DFT results

| Compound | Symmetry | Functional | Result |
|---|---|---|---|
| trigonal SSeZr | P-3m1, #164 | r²SCAN+rVV10 | magnetic moment 0.00 μB/atom |
| tetragonal iron cobalt beryllium phosphide FeCoBeP | P4/nmm, #129 | DFT (PBE) | crystallographic density Dx 6.92 g/cm3; atomisation energy per atom 4.75 eV per atom; electronic density of states at the Fermi level N(EF) 0.28 per eV per atom |